Computed values

Au2AsPSe8 in C2 was studied in AM05 (remark: doubtful: the gap is so narrow that the bands may be inverted), where its m_e* equals 0.60 m₀.

Bi2 La1 O4 Se2 Y1 in #38 was studied in LDA, where its m_e* equals 0.22 m₀.

ZnAlBTe4 in I-4 was studied in LDA+U, where its m_e* equals 0.41 m₀.

Within r2SCAN+rVV10, Ba8 Ge3 O16 Si1 in #6 is found to have a m_e* of 0.44 m₀.

Ag1 Cd1 Cl3 in #162 was studied in PBEsol, where its m_e* equals 0.31 m₀.

KNa2Cu3P2 in R-3m was studied in r2SCAN+rVV10, where its m_e* equals 0.19 m₀.

Ca2 O5 W1 in #15 was studied in SOGGA, where its m_e* equals 0.98 m₀.

Within r2SCAN-L, Na2Ag2Cl3Br in P4/mmm is found to have a m_e* of 0.32 m₀.

Br2 Cl4 Cs2 Hf1 in #139 was studied in AM05 (remark: doubtful), where its m_e* equals 1.78 m₀.

Within MGGAC, In5 N1 P4 in #82 is found to have a m_e* of 0.09 m₀.

Within TASK, Se1 Sr3 Te2 in #164 is found to have a m_e* of 0.38 m₀.

As1 I1 Te1 in #156 was studied in LDA (VWN), where its m_e* equals 0.35 m₀.

Cd1 Na1 Rb1 S4 Sn1 in #82 was studied in SCAN, where its m_e* equals 0.31 m₀.

Al2 As1 In1 P2 in #156 was studied in MVS, where its m_e* equals 0.34 m₀.

Within mTASK, Li2 O3 Sn1 in #36 is found to have a m_e* of 0.65 m₀.

Within r2SCAN+D3(BJ), In3GaS4 in R3m is found to have a m_e* of 0.19 m₀.

Be2 Ge1 P4 Ti1 in #82 was studied in HSE06, where its m_e* equals 0.43 m₀.

Li3 Na1 Se4 Sr2 in #8 was studied in r2SCAN+rVV10 (remark: doubtful), where its m_e* equals 0.63 m₀.

Within LDA, Al4 Si1 Sn1 Te2 in #82 (remark: doubtful) is found to have a m_e* of 0.34 m₀.

Cl2 La2 O1 S3 Sn2 in #6 was studied in r2SCAN, where its m_e* equals 0.48 m₀.

Within r2SCAN+D3(BJ), Sn2HfGeN4 in Cm is found to have a m_e* of 0.49 m₀.

K2 Pd1 S2 in #36 was studied in PBEsol, where its m_e* equals 0.74 m₀.

Within HISS+SOC, Se1 Te3 Zn4 in #121 is found to have a m_e* of 0.13 m₀.

Cs2 I4 Se1 in #139 was studied in AK13, where its m_e* equals 1.27 m₀.

Cs2SrCaI6 in Fm-3m was studied in BEEF-vdW, where its m_e* equals 0.34 m₀.

Within PBEsol, As1 Li1 Sr1 in #187 is found to have a m_e* of 0.79 m₀.

Within r2SCAN+rVV10, GeAl2O4 in Ama2 (remark: doubtful) is found to have a m_e* of 1.08 m₀.

InGa5Se6 in Cm was studied in rVV10, where its m_e* equals 0.13 m₀.

Within r2SCAN, Cu2 In2 S1 Se1 Te2 in #5 (remark: doubtful: the gap is so narrow that the bands may be inverted) is found to have a m_e* of 0.04 m₀.

Mg2 Se1 Te3 Zn2 in #160 was studied in optB86b-vdW, where its m_e* equals 0.12 m₀.

Al1 Ga3 Se4 in #5 was studied in HSE06, where its m_e* equals 0.24 m₀.

InAt3 in C2/m was studied in LDA (remark: doubtful), where its m_e* equals 0.10 m₀.